We ran r2SCAN meta-GGA on the Hf-Rh-Cu compound Hf₂RhCu₃ [#99] and found that its volume is 15.2 Å³ per atom.